| compound | case | theory | remark | activation barrier (from the adsorbed state) [eV] | transition-state energy (relative to the separated reactants) [eV] | reverse barrier [eV] |
|---|---|---|---|---|---|---|
| bare α-quartz SiO2(0001), closed by siloxane bridges | etch step (*O)2SiF2 + H2O(g) → (*O)SiF2(OH) + *OH (H2O breaking the Si-O back bond; once the site has reacted with 2 HF), 1.44 nm² surface cell | RPBE//r²SCAN+rVV10 | r2SCAN+rVV10 missed its lab check on barriers | 1.28 | 1.30 | 1.12 |